Calculated properties

We ran PBEsol + non-self-consistent spin-orbit coupling on rescaled r2SCAN geometries on a free-standing 0.77 nm diameter [111] nanowire of Nb3Al in Pm-3n (24 atoms per repeat, as Al6Nb18) (remark: functionals differ widely on its moments) and found that its electronic density of states at the Fermi energy, N(EF) is 1.32 states/(eV atom).
We ran LDA on PBEsol geometries on amorphous Ti36Al24O40 (melt-quenched) (remark: its elements have begun to separate, so it may depend on the cell's size; not fully relaxed; a learned potential made the glass) and found that its D(EF) is 0.51 states/(eV atom).
We ran LDA on PBEsol geometries on randomly placed S atoms on N sites in TiN in Fm-3m (2.9 per 100 lattice sites, or 6% of the N sites) and found that its electronic density of states at the Fermi energy, N(EF) is 0.41 states/(eV atom).
When random substitution of iridium by zinc in cubic iridium in Fm-3m, no. 225 (5.8 for every 100 atomic sites of the perfect crystal) is calculated with LDA on PBEsol geometries, the electronic density of states at the Fermi energy, N(EF) is 0.88 states/(eV atom).
When random substitution of tungsten by chlorine in cubic tungsten in Im-3m, no. 229 (12.0 for every 100 atomic sites of the perfect crystal) is calculated with r2SCAN on PBEsol geometries (remark: the lattice partly rebuilt itself on relaxing), the electronic density of states at the Fermi energy, N(EF) is 0.47 states/(eV atom).
When a freestanding 1.16 nm thick membrane with (100) surface orientation, made of cubic trimolybdenum silicide in Pm-3n, no. 223 (slab of 9 atomic layers ending in molybdenum/silicon planes on both sides) is calculated with PBEsol on rescaled r2SCAN geometries, the electronic density of states at the Fermi energy, N(EF) is 0.591 states/(eV atom).
When a free-standing 0.76 nm diameter [100] nanowire of HfN in Fm-3m (18 atoms per repeat, as Hf9N9) is calculated with PBEsol on rescaled r2SCAN geometries, the electronic density of states at the Fermi energy, N(EF) is 0.540 states/(eV atom).
We ran r2SCAN on PBEsol geometries on random substitution of molybdenum by rhodium in cubic molybdenum in Im-3m, no. 229 (12.0 for every 100 atomic sites of the perfect crystal) and found that its electronic density of states at the Fermi energy, N(EF) is 0.74 states/(eV atom).
When a free-standing 1.88 nm thick (110) film of PtAl2 in Fm-3m (9 atomic layers) is calculated with PBEsol + non-self-consistent spin-orbit coupling on rescaled r2SCAN geometries, the electronic density of states at the Fermi energy, N(EF) is 0.442 states/(eV atom).
When random substitution of aluminum by magnesium in cubic scandium trialuminide in Pm-3m, no. 221 (Al-site fraction 16%, overall site fraction 12.0/100) is calculated with LDA on PBEsol geometries, the electronic density of states at the Fermi energy, N(EF) is 0.36 states/(eV atom).
We ran DFT-PBEsol on Si lattice sites left vacant at random in tetragonal iron disilicide in P4/mmm, no. 123 (defect concentration 9% on the Si sublattice, 6.2 per 100 sites overall, FM starting configuration) (remark: not fully relaxed) and found that its electronic density of states at the Fermi energy, N(EF) is 0.35 states/(eV atom).
We ran LDA on PBEsol geometries on Al lattice sites left vacant at random in cubic trinickel aluminide in Pm-3m, no. 221 (defect concentration 48% on the Al sublattice, 12.0 per 100 sites overall, FM starting configuration) (remark: any ferromagnetism of this host is weak, and may not be real; the lattice partly rebuilt itself on relaxing; a cell changed shape, which a film might not allow) and found that its electronic density of states at the Fermi energy, N(EF) is 1.4 states/(eV atom).
When Ti54W36N10 in the amorphous state (quenched from the melt) is calculated with LDA on PBEsol geometries (remark: a learned potential made the glass), the D(EF) is 0.96 states/(eV atom).
We ran PBEsol on rescaled r2SCAN geometries on a freestanding 1.91 nm thick membrane with (100) surface orientation, made of cubic osmium monosilicide in Pm-3m, no. 221 (13-layer slab, Si-terminated on both sides) (remark: functionals differ widely on its moments) and found that its electronic density of states at the Fermi energy, N(EF) is 0.433 states/(eV atom).
We ran RPBE on rescaled r2SCAN geometries on a free-standing 0.83 nm diameter [100] nanowire of OsAl in Pm-3m (12 atoms per repeat, as Al6Os6) (remark: functionals differ widely on its moments; its moments gain little, and may vanish with more k-points) and found that its electronic density of states at the Fermi energy, N(EF) is 0.967 states/(eV atom).
When a free-standing [110] NW (diameter 1.54 nm) of cubic tantalum metal in Im-3m, no. 229 (48-atom repeat unit) is calculated with PBEsol on rescaled r2SCAN geometries (remark: functionals differ widely on its moments), the electronic density of states at the Fermi energy, N(EF) is 1.42 states/(eV atom).